Calculated properties

r²SCAN predicts that an O vacancy next to 2 substitutional N on 2 neighboring O sites, near the interface of amorphous La2O3 on amorphous SiO2 (0.5 Å into the amorphous La2O3 from interface 1) (remark: one site in one model; a metastable level in HSE06; the same calculation in HSE06 missed its lab check) has a transition level above valence band of amorphous La2O3 (+1/0) of 0.38 eV.